DFT (r2SCAN) predicts that a neutral F vacancy in HCuOF (space group P21/c) (32-atom cell) has a theoretical occupied-unoccupied gap of 0.114 eV.
r2SCAN+D3(BJ)+SOC gives the Ga$_{2}$NY$_{4}$(001) surface (space group I4/mmm, tetragonal) (14.8-Å-thick slab) an electronic density of states near the Fermi level (within about 0.2 eV) of 0.497 states/eV per atom.
r2SCAN+SOC gives CaIn$_{2}$Pd$_{4}$Sr (space group P$\bar{6}$m2, hexagonal) an electronic density of states near the Fermi level (within about 0.4 eV) of 0.442 states/eV per atom.
DFT (PBEsol) predicts that zirconium substituting for yttrium in Al$_{6}$Y (space group P4/nbm, tetragonal) (1/4 substitution) has an electronic density of states near the Fermi level (within about 0.4 eV) of 0.334 states/eV per atom.
hybrid DFT (HSE06) gives RaMgPH (space group P3m1) a conduction-band effective mass of 0.34 m0.
SevenNet-0 (machine-learned potential) predicts that CoFeMn$_{2}$ (space group I$\bar{4}$m2, tetragonal) (remark: without LO-TO splitting) has a maximum zone-center phonon frequency (no LO-TO splitting) of 251 cm^-1.
DFT-LDA predicts that bromine substituting for sulfur (site 3 of 8) in NbS$_{8}$Sn$_{3}$ (space group P3m1, trigonal) (1/24 substitution) (remark: doubtful: it includes the strain energy of another functional's geometry) has a substitution energy of -0.2 eV.
HISS predicts that the (11-20) surface of Ba2Pt6SiAs (space group R-3m) (13.4 Å film) (remark: doubtful: it includes the strain energy of another functional's geometry) has a surface energy γ of 0.9 J/m².